First-principles data

Na3As-type sodium antimonide, -0.75% biaxial strain in the (0001) plane
functional: PET-OMAD-S (machine-learned potential)
energy relative to the unstrained cell: 0.570 meV/atom
mean in-plane stress, positive in tension: -0.430 GPa

In$_{6}$TeSe$_{2}$S$_{3}$ (Cm), -3.6% uniaxial strain along [100], other dimensions held
functional: LDA
remark: doubtful: it includes the strain energy of another functional's geometry
energy relative to the unstrained cell: -2.084 meV/atom

Sr4As2O (I4/mmm), -1.5% uniaxial strain along [110]
functional: revPBE
energy relative to the unstrained cell: 1.585 meV/atom
uniaxial stress, positive in tension: -1.202 GPa

Ti$_{6}$GaPb (P$\bar{6}$m2), +2% uniaxial strain along [11-20]
functional: r2SCAN
energy relative to the unstrained cell: 1.164 meV/atom
uniaxial stress, positive in tension: 1.371 GPa

RuNiAl3 (I4mm), +2% biaxial strain in the (110) plane
functional: SevenNet-l3i5 (machine-learned potential)
energy relative to the unstrained cell: 7.283 meV/atom
mean in-plane stress, positive in tension: 4.284 GPa

Ba$_{2}$TiSnO$_{6}$ (P4/mmm), -1% biaxial strain in the (001) plane
functional: PBE
energy relative to the unstrained cell: 2.769 meV/atom
mean in-plane stress, positive in tension: -3.021 GPa

RuPdGe$_{2}$ (Pmn2$_{1}$), +1.5% biaxial strain in the (100) plane
functional: RPBE
energy relative to the unstrained cell: 5.737 meV/atom
mean in-plane stress, positive in tension: 3.825 GPa

MnTe (P63/mmc), -0.5% biaxial strain in the (0001) plane
functional: CHGNet 0.3.0 (machine-learned potential)
energy relative to the unstrained cell: 0.274 meV/atom
mean in-plane stress, positive in tension: -0.382 GPa

GeSi$_{2}$N$_{4}$ (Pm), +3% uniaxial strain along [010]
functional: GFN1-xTB (tight binding)
energy relative to the unstrained cell: 9.494 meV/atom
uniaxial stress, positive in tension: 8.511 GPa

CoAuGe$_{2}$ (Pmn2$_{1}$), -1.5% uniaxial strain along [100]
functional: PET-OMat-S (machine-learned potential)
energy relative to the unstrained cell: 0.470 meV/atom
uniaxial stress, positive in tension: -0.626 GPa

Mg$_{3}$Hf$_{2}$O$_{7}$ (Cmc2$_{1}$), +4.5% biaxial strain in the (001) plane
functional: MACE-MPA-0 (machine-learned potential)
energy relative to the unstrained cell: 37.10 meV/atom
mean in-plane stress, positive in tension: 7.737 GPa

cubic diamond (carbon), +0.5% biaxial strain in the (001) plane
functional: PBE
energy relative to the unstrained cell: 0.937 meV/atom
mean in-plane stress, positive in tension: 5.623 GPa

Ti$_{2}$Se$_{3}$S, two-dimensional (2D) nanosheet, +4.5% biaxial strain in its plane
functional: GFN1-xTB (tight binding)
energy relative to the unstrained cell: 23.71 meV/atom
mean in-plane stress, positive in tension: 2.354 N/m

MgZnO$_{2}$ (Pmmn), -1% biaxial strain in the (010) plane
functional: PET-OMat-S (machine-learned potential)
energy relative to the unstrained cell: 1.500 meV/atom
mean in-plane stress, positive in tension: -2.484 GPa

Cd$_{5}$SSe$_{2}$Te$_{2}$ (R3m), -0.5% uniaxial strain along [0001]
functional: Stillinger-Weber (force field)
energy relative to the unstrained cell: 0.178 meV/atom
uniaxial stress, positive in tension: -0.388 GPa

NiPd$_{3}$Ge$_{4}$ (Pm), +1.2% biaxial strain in the (001) plane
functional: MACE-MPA-0 (machine-learned potential)
energy relative to the unstrained cell: 1.984 meV/atom
mean in-plane stress, positive in tension: 1.654 GPa

2H-tungsten diselenide, -3.6% uniaxial strain along [0001], other dimensions held
functional: GFN1-xTB (tight binding)
energy relative to the unstrained cell: 7.509 meV/atom
uniaxial stress, positive in tension: -4.057 GPa

InAlPAs (R3m), +3% biaxial strain in the (0001) plane, other dimensions held
functional: PBEsol
energy relative to the unstrained cell: 20.81 meV/atom
mean in-plane stress, positive in tension: 4.326 GPa

Ba$_{2}$ZrTiO$_{6}$ (Fm$\bar{3}$m), -1.5% uniaxial strain along [110]
functional: rigid-ion Morse (force field)
energy relative to the unstrained cell: 2.353 meV/atom
uniaxial stress, positive in tension: -3.706 GPa

Fe3Pt6Ni2Ag (C2/m), -1.2% biaxial strain in the (010) plane
functional: SevenNet-0 (machine-learned potential)
energy relative to the unstrained cell: 3.305 meV/atom
mean in-plane stress, positive in tension: -3.067 GPa

Mg$_{2}$Zn$_{2}$TeSe$_{3}$ (Fmm2), +1.5% biaxial strain in the (001) plane
functional: SevenNet-0 (machine-learned potential)
energy relative to the unstrained cell: 1.830 meV/atom
mean in-plane stress, positive in tension: 0.722 GPa

MgZn3O4 (R3m), +3% uniaxial strain along [1-100], other dimensions held
functional: PET-OMat-S (machine-learned potential)
energy relative to the unstrained cell: 6.848 meV/atom
uniaxial stress, positive in tension: 5.876 GPa

zinc-blende CuCl (F-43m), -0.75% biaxial strain in the (110) plane
functional: PBE+D3(BJ)
energy relative to the unstrained cell: 0.414 meV/atom
mean in-plane stress, positive in tension: -0.360 GPa

MnCoP (Pnma), -1.5% biaxial strain in the (001) plane
functional: MACE-MPA-0 (machine-learned potential)
energy relative to the unstrained cell: 4.505 meV/atom
mean in-plane stress, positive in tension: -4.332 GPa

Y$_{2}$Sc$_{5}$InN$_{8}$ (Cmmm), +0.75% shear strain between [010] and [001]
functional: LDA
energy relative to the unstrained cell: 0.301 meV/atom
shear stress: 1.079 GPa

cristobalite-type boron arsenate, -3% biaxial strain in the (001) plane
functional: PBEsol
energy relative to the unstrained cell: 4.477 meV/atom
mean in-plane stress, positive in tension: -1.904 GPa

W$_{2}$MoSi$_{6}$ (C222), -1.5% uniaxial strain along [001], other dimensions held
functional: optB88-vdW
energy relative to the unstrained cell: 3.908 meV/atom
uniaxial stress, positive in tension: -6.206 GPa

BaSrAl$_{7}$Ge (P4mm), +3% biaxial strain in the (001) plane
functional: PET-OMat-S (machine-learned potential)
energy relative to the unstrained cell: 8.848 meV/atom
mean in-plane stress, positive in tension: 1.695 GPa

TiSn$_{2}$S$_{6}$, two-dimensional (2D) nanosheet, +1.5% biaxial strain in its plane
functional: PET-OMat-S (machine-learned potential)
energy relative to the unstrained cell: 4.233 meV/atom
mean in-plane stress, positive in tension: 1.155 N/m

ZrCoBi (F-43m), +0.75% uniaxial strain along [110]
functional: r2SCAN
energy relative to the unstrained cell: 0.533 meV/atom
uniaxial stress, positive in tension: 1.215 GPa

HfZrO4 (Cmmm), +3% biaxial strain in the (001) plane, other dimensions held
functional: PBE
energy relative to the unstrained cell: 27.70 meV/atom
mean in-plane stress, positive in tension: 10.74 GPa

Mo$_{2}$SeTe$_{3}$ (P$\bar{6}$m2), -2% biaxial strain in the (0001) plane
functional: rev-vdW-DF2
remark: doubtful
energy relative to the unstrained cell: 10.56 meV/atom